Calculated properties

According to DFT (LDA), Cu3TaSeS3 (space group R3m) (remark: doubtful: it includes the strain energy of another functional's geometry) has a mixing enthalpy with respect to P-43m Cu₃TaSe₄ and P-43m Cu₃TaS₄ of -4.791 meV per atom.